Simulation summary

| formula | space group | functional | result |
|---|---|---|---|
| orthorhombic Cu2GeTeS2 | No. 44 | r2SCAN with spin–orbit coupling | SOC-induced valence-band spin splitting 20 meV; valence-band spin-splitting constant 0.92 eV Å; spin-orbit-induced spin splitting in the conduction band 14 meV |
| Lu2PoS2 | Immm | r2SCAN with spin–orbit coupling | SOC-induced valence-band spin splitting 0.00 meV; valence-band spin-splitting constant 0.00 eV Å; spin-orbit-induced spin splitting in the conduction band 0.00 meV; coefficient α of the linear-in-k spin splitting in the conduction band 0.00 eV Å |
| Rb2MgH2F2 | I4/mmm | r2SCAN with spin–orbit coupling | SOC-induced valence-band spin splitting 0.00 meV; valence-band spin-splitting constant 0.00 eV Å; spin-orbit-induced spin splitting in the conduction band 0.00 meV; coefficient α of the linear-in-k spin splitting in the conduction band 0.00 eV Å |
| monoclinic C4H12N6NiS2 | No. 14 | r2SCAN with spin–orbit coupling | SOC-induced valence-band spin splitting 0.00 meV; valence-band spin-splitting constant 0.00 eV Å; spin-orbit-induced spin splitting in the conduction band 0.00 meV; coefficient α of the linear-in-k spin splitting in the conduction band 0.00 eV Å |
| orthorhombic Na3AgS2 | No. 72 | r2SCAN with spin–orbit coupling | SOC-induced valence-band spin splitting 0.00 meV; valence-band spin-splitting constant 0.00 eV Å; spin-orbit-induced spin splitting in the conduction band 0.00 meV; coefficient α of the linear-in-k spin splitting in the conduction band 0.00 eV Å |
| triclinic Si2C3H6Cl4 | No. 2 | r2SCAN with spin–orbit coupling | SOC-induced valence-band spin splitting 0.00 meV; valence-band spin-splitting constant 0.00 eV Å; spin-orbit-induced spin splitting in the conduction band 0.00 meV; coefficient α of the linear-in-k spin splitting in the conduction band 0.00 eV Å |
| monoclinic CaScO(AsO4) | No. 15 | r2SCAN with spin–orbit coupling | SOC-induced valence-band spin splitting 0.00 meV; valence-band spin-splitting constant 0.00 eV Å; spin-orbit-induced spin splitting in the conduction band 0.00 meV; coefficient α of the linear-in-k spin splitting in the conduction band 0.00 eV Å |
| rhombohedral ordered Hg0.5Cd0.5I | No. 160 | r2SCAN with spin–orbit coupling | SOC-induced valence-band spin splitting 6 meV; spin-orbit-induced spin splitting in the conduction band 28 meV; coefficient α of the linear-in-k spin splitting in the conduction band 0.38 eV Å |
| orthorhombic BeThN2 | No. 63 | r2SCAN with spin–orbit coupling | SOC-induced valence-band spin splitting 0.00 meV; valence-band spin-splitting constant 0.00 eV Å; spin-orbit-induced spin splitting in the conduction band 0.00 meV; coefficient α of the linear-in-k spin splitting in the conduction band 0.00 eV Å |
| monoclinic Ba(IO3)2·H2O | No. 15 | r2SCAN with spin–orbit coupling | SOC-induced valence-band spin splitting 0.00 meV; valence-band spin-splitting constant 0.00 eV Å; spin-orbit-induced spin splitting in the conduction band 0.00 meV; coefficient α of the linear-in-k spin splitting in the conduction band 0.00 eV Å |
| rhombohedral Cs4CdBi2 | No. 166 | r2SCAN with spin–orbit coupling | SOC-induced valence-band spin splitting 0.00 meV; valence-band spin-splitting constant 0.00 eV Å; spin-orbit-induced spin splitting in the conduction band 0.00 meV; coefficient α of the linear-in-k spin splitting in the conduction band 0.00 eV Å |
| C14H6BiClN2O4 | P-1 | r2SCAN with spin–orbit coupling | SOC-induced valence-band spin splitting 0.00 meV; valence-band spin-splitting constant 0.00 eV Å; spin-orbit-induced spin splitting in the conduction band 0.00 meV; coefficient α of the linear-in-k spin splitting in the conduction band 0.00 eV Å |
| monoclinic Tl6AtBr5 | No. 12 | r2SCAN with spin–orbit coupling | SOC-induced valence-band spin splitting 0.00 meV; valence-band spin-splitting constant 0.00 eV Å; spin-orbit-induced spin splitting in the conduction band 0.00 meV; coefficient α of the linear-in-k spin splitting in the conduction band 0.00 eV Å |
| Y3Ga5TiO14 | P321 | r2SCAN with spin–orbit coupling | SOC-induced valence-band spin splitting 2 meV; spin-orbit-induced spin splitting in the conduction band 0.00 meV |
| monoclinic KV2SbO8 | No. 12 | r2SCAN with spin–orbit coupling | SOC-induced valence-band spin splitting 0.00 meV; valence-band spin-splitting constant 0.00 eV Å; spin-orbit-induced spin splitting in the conduction band 0.00 meV; coefficient α of the linear-in-k spin splitting in the conduction band 0.00 eV Å |
| monoclinic RbVO2(SeO4)·3H2O | No. 4 | r2SCAN with spin–orbit coupling | SOC-induced valence-band spin splitting 0.00 meV; spin-orbit-induced spin splitting in the conduction band 0.00 meV |
| triclinic C14H13BrO3 | No. 2 | r2SCAN with spin–orbit coupling | SOC-induced valence-band spin splitting 0.00 meV; valence-band spin-splitting constant 0.00 eV Å; spin-orbit-induced spin splitting in the conduction band 0.00 meV; coefficient α of the linear-in-k spin splitting in the conduction band 0.00 eV Å |
| monoclinic Na3Y2ScO6 | No. 12 | r2SCAN with spin–orbit coupling | SOC-induced valence-band spin splitting 0.00 meV; valence-band spin-splitting constant 0.00 eV Å; spin-orbit-induced spin splitting in the conduction band 0.00 meV; coefficient α of the linear-in-k spin splitting in the conduction band 0.00 eV Å |
| RbTaOI4 | C2 | r2SCAN with spin–orbit coupling | SOC-induced valence-band spin splitting 42 meV; valence-band spin-splitting constant 0.48 eV Å; spin-orbit-induced spin splitting in the conduction band 27 meV; coefficient α of the linear-in-k spin splitting in the conduction band 0.17 eV Å |
| TlPd2S3 | P-3m1 | r2SCAN with spin–orbit coupling | SOC-induced valence-band spin splitting 0.00 meV; valence-band spin-splitting constant 0.00 eV Å; spin-orbit-induced spin splitting in the conduction band 0.00 meV; coefficient α of the linear-in-k spin splitting in the conduction band 0.00 eV Å |
| monoclinic KAsOF4 | No. 14 | r2SCAN with spin–orbit coupling | SOC-induced valence-band spin splitting 0.00 meV; valence-band spin-splitting constant 0.00 eV Å; spin-orbit-induced spin splitting in the conduction band 0.00 meV; coefficient α of the linear-in-k spin splitting in the conduction band 0.00 eV Å |
| orthorhombic Cs2Bi2ZnS5 | No. 62 | r2SCAN with spin–orbit coupling | SOC-induced valence-band spin splitting 0.00 meV; valence-band spin-splitting constant 0.00 eV Å; spin-orbit-induced spin splitting in the conduction band 0.00 meV; coefficient α of the linear-in-k spin splitting in the conduction band 0.00 eV Å |
| monoclinic MgPTe3 | No. 12 | r2SCAN with spin–orbit coupling | SOC-induced valence-band spin splitting 0.00 meV; valence-band spin-splitting constant 0.00 eV Å; spin-orbit-induced spin splitting in the conduction band 0.00 meV; coefficient α of the linear-in-k spin splitting in the conduction band 0.00 eV Å |
| triclinic C24H34O14 | No. 2 | r2SCAN with spin–orbit coupling | SOC-induced valence-band spin splitting 0.00 meV; valence-band spin-splitting constant 0.00 eV Å; spin-orbit-induced spin splitting in the conduction band 0.00 meV; coefficient α of the linear-in-k spin splitting in the conduction band 0.00 eV Å |
| LiAuF4 | C2/c | r2SCAN with spin–orbit coupling | SOC-induced valence-band spin splitting 0.00 meV; valence-band spin-splitting constant 0.00 eV Å; spin-orbit-induced spin splitting in the conduction band 0.00 meV; coefficient α of the linear-in-k spin splitting in the conduction band 0.00 eV Å |
| Cs2PoOF4 | Cmcm | r2SCAN with spin–orbit coupling | SOC-induced valence-band spin splitting 0.00 meV; valence-band spin-splitting constant 0.00 eV Å; spin-orbit-induced spin splitting in the conduction band 0.00 meV; coefficient α of the linear-in-k spin splitting in the conduction band 0.00 eV Å |
| orthorhombic CeRuS3 | No. 62 | r2SCAN with spin–orbit coupling | SOC-induced valence-band spin splitting 0.00 meV; valence-band spin-splitting constant 0.00 eV Å; spin-orbit-induced spin splitting in the conduction band 0.00 meV; coefficient α of the linear-in-k spin splitting in the conduction band 0.00 eV Å |
| rhombohedral Sr3HgBr8 | No. 166 | r2SCAN with spin–orbit coupling | SOC-induced valence-band spin splitting 0.00 meV; valence-band spin-splitting constant 0.00 eV Å; spin-orbit-induced spin splitting in the conduction band 0.00 meV; coefficient α of the linear-in-k spin splitting in the conduction band 0.00 eV Å |
| orthorhombic Y2O2(CO3) | No. 63 | r2SCAN with spin–orbit coupling | SOC-induced valence-band spin splitting 0.00 meV; valence-band spin-splitting constant 0.00 eV Å; spin-orbit-induced spin splitting in the conduction band 0.00 meV; coefficient α of the linear-in-k spin splitting in the conduction band 0.00 eV Å |
| C7H16F3NO3S | P-1 | r2SCAN with spin–orbit coupling | SOC-induced valence-band spin splitting 0.00 meV; valence-band spin-splitting constant 0.00 eV Å; spin-orbit-induced spin splitting in the conduction band 0.00 meV; coefficient α of the linear-in-k spin splitting in the conduction band 0.00 eV Å |
| SrIF | P4/nmm | r2SCAN with spin–orbit coupling | SOC-induced valence-band spin splitting 0.00 meV; valence-band spin-splitting constant 0.00 eV Å; spin-orbit-induced spin splitting in the conduction band 0.00 meV; coefficient α of the linear-in-k spin splitting in the conduction band 0.00 eV Å |
| TlAsBr4 | C2/c | r2SCAN with spin–orbit coupling | SOC-induced valence-band spin splitting 0.00 meV; valence-band spin-splitting constant 0.00 eV Å; spin-orbit-induced spin splitting in the conduction band 0.00 meV; coefficient α of the linear-in-k spin splitting in the conduction band 0.00 eV Å |